Computed values

| Formula | Space group | System | Method | Remark | Nearest-neighbor Mo-O distance (charge state +4) [Å] |
|---|---|---|---|---|---|
| MgZnO2 | Pmc21 | interstitial Mo, an ordered alloy | DD-RSH-CAM | the guest may have taken a host atom's site; this charge state isn't settled | 1.80 |